DFT results

- tetragonal MoRu<sub>3</sub>Al<sub>2</sub> [P4/mmm]: SevenNet-l3i5 (machine-learned potential) G<sub>VRH</sub> 61.19 GPa, Hill-averaged Young's modulus 164.7 GPa, elastic tensor component C<sub>11</sub> 238.7 GPa, elastic tensor component C<sub>12</sub> 146.8 GPa, elastic tensor component C<sub>13</sub> 146.9 GPa, elastic tensor component C<sub>33</sub> 245.3 GPa